Computed values

At the PBEsol level, neutral interstitial Ga in Ga$_{4}$PAsSb$_{2}$ (Amm2) (32-atom cell, from the pure elements) shows a formation enthalpy of 1.55 eV.

At the B1WC level, Sb at the In position in CuAu-ordered copper indium disulfide (12.5% Sb) shows a calculated largest eigenvalue gap in the neighborhood of the Fermi level of 1.354 eV and a calculated occupied-unoccupied gap of 1.354 eV. Measurements on undoped CuInS2 (chalcopyrite, I-42d) find a band gap of 1.55 eV (direct).

At the HISS level, the (001) NaCdAs surface (Pnma) (8.0 Å film) shows an E$_{vac}$ − E$_{CBM}$ of 2.64 eV.

According to MACE-MPA-0 (machine-learned potential), a neutral Bi-on-Cu antisite in BaCuBi (P-6m2) (24-atom cell, from the pure elements) has a formation enthalpy of 0.03 eV.

According to HSE06, Sb at the Sn position in CuSn$_{2}$ (Fm$\bar{3}$m) (1 in 16) (remark: doubtful) has a mean density of states in a window of roughly ±0.4 eV centred on E$_{F}$ of 0.427 states/eV per atom.

At the MS1 level, a neutral Li vacancy defect in FrLiMgTe$_{2}$ (I$\bar{4}$m2) (25-atom cell, from the pure elements) (remark: doubtful: it includes the strain energy of another functional's geometry) shows a formation enthalpy of 2.91 eV.

At the r²SCAN+rVV10 level, the (001) cobalt(II) tellurite surface (Pnma) (5.3 Å film) (remark: not the ground state) shows an IP of 4.85 eV.

At the HSE06+D3(BJ) level, a sheet of ThBrCl (P21/m) (2 layers) shows a mean density of states in a window of roughly ±0.2 eV centred on E$_{F}$ of 0.319 states/eV per atom.

At the r2SCAN level, the (100) MgAgCu$_{2}$ surface (I4/mmm) (5.8 Å film) shows an E$_{surf}$ of 1.17 J/m^2.

According to HSE06, the (10-10) surface of Sc2AsTe (R-3m) (11.3 Å film) has a work function Φ of 3.49 eV.

At the PBEsol level, Ta at the Zr position in ZrAg$_{2}$ (I4/mmm) (1 in 9) shows a substitution energy of 1.68 eV.

According to r²SCAN+D3(BJ), Hf at the Ta position in indium orthotantalate (C2/m) (1 in 6) has a total spin moment per cell of 1 μB and a maximum local spin moment of 0.719 μB.

At the DD-RSH-CAM level, Sr at the Mg position in rocksaline MgMoN$_{2}$ (1 in 8) shows a calculated largest eigenvalue gap in the neighborhood of the Fermi level of 1.139 eV and a calculated occupied-unoccupied gap of 1.139 eV.

According to TM, the (10$\bar{1}$0) LiF$_{2}$H surface (R$\bar{3}$m) (5.2 Å film) has an IP of 8.39 eV.

According to PBEsol+DMFT, MnCoO$_{4}$ (C2/m) has a maximum long-time d-shell magnetic moment in the paramagnetic phase of 2.911 μB and a maximum short-time (τ = 0) d-shell moment of 3.132 μB.

At the r2SCAN level, a neutral Pd-on-Cu antisite (site 2 of 2) in CaPd6Cu6 (C2/m) (26-atom cell) shows an average outward breathing displacement of the defect's nearest neighbours of 0.049 angstrom and a max. displacement of host atoms of 0.066 angstrom.

At the LDA level, a neutral Cl vacancy defect (site 4 of 6) in SbBrCl$_{3}$ (P1) (30-atom cell) shows a calculated largest eigenvalue gap in the neighborhood of the Fermi level of 1.093 eV and a calculated occupied-unoccupied gap of 0.252 eV.

At the PET-MAD-S 1.6 (machine-learned potential) level, Ti$_{3}$Pd$_{3}$SiGe$_{2}$ (P$\bar{6}$2m) shows an average volume per atom of 15.2 Å³/atom.

At the PBEsol level, the (11$\bar{2}$0) KInSbH surface (R3m) (13.6 Å film) shows a calculated E$_{g}$ (direct) of 1.277 eV.

According to rVV10, manganese ditelluride (Cmcm) has a unit cell dimension a of 3.901 angstrom, a unit cell dimension b of 6.558 angstrom and a lattice parameter c of 12.49 angstrom.

According to LDA, the (010) surface of MgAg5Ga6 (C2/m) (13.2 Å film) (remark: doubtful: it includes the strain energy of another functional's geometry) has an E$_{surf}$ of 0.95 J/m^2.

According to PBEsol, the (11$\bar{2}$0) Zr$_{2}$Ni$_{4}$InGa surface (P$\bar{3}$m1) (10.4 Å film) has a work function Φ of 4.41 eV.

At the TM level, NdIrP (I41md) shows a net magnetization of 1.05 Bohr magnetons per atom.

At the HSE12s level, MgNi$_{2}$In$_{4}$ (R$\bar{3}$m) shows a mean density of states in a window of roughly ±0.2 eV centred on E$_{F}$ of 0.380 states/eV per atom.

At the PBEsol level, neutral Kr at an interstitial site in Y$_{5}$TeSe$_{5}$ (P$\bar{1}$) (33-atom cell) shows a mean density of states in a window of roughly ±0.4 eV centred on E$_{F}$ of 0.335 states/eV per atom.

At the PET-OMAD-S (machine-learned potential) level, neutral antisite Ag on the Hf sublattice (site 1 of 2) in Hf$_{3}$Pd$_{12}$Ag (P4/mmm) (32-atom cell, from the pure elements) shows a formation enthalpy of 3.49 eV.

According to r2SCAN, Bi at the Te position (site 6 of 6) in MgCdTe$_{2}$ (Pmm2) (16.7% Bi) has a unit cell dimension a of 4.497 angstrom, a unit cell dimension b of 4.554 angstrom, a lattice parameter c of 20.44 angstrom, an average bond length at the dopant site (4 nearest neighbors) of 2.949 angstrom and a relative change in mean atomic volume of 1.219 %.

According to r2SCAN, the (100) BaAgSb surface (I4$_{1}$md) (4.7 Å film) has an E$_{vac}$ − E$_{CBM}$ of 1.52 eV.

According to HSE06, a neutral O vacancy defect (site 5 of 10) in Sc$_{4}$HfTiO$_{10}$ (Cm) (48-atom cell, from the pure elements) (remark: doubtful: it includes the strain energy of another functional's geometry) has a formation enthalpy of 6.71 eV.

At the PBEsol+SOC level, L12 Pt$_{3}$In (remark: doubtful: it includes the strain energy of another functional's geometry) shows an enthalpy of formation of -0.33 eV per atom.

According to PBEsol, the (101) Ba$_{3}$Lu$_{2}$O$_{6}$ surface (I4/mmm) (8.4 Å film) has an E$_{surf}$ of 0.70 J/m^2.

At the vdW-DF-cx level, the (001) surface of LiYF4 (I41/a) (13.3 Å film) shows a calculated E$_{g}$ (direct) of 7.335 eV. In the lab, bulk LiYF4 (I41/a) shows a band gap of 10.48 eV.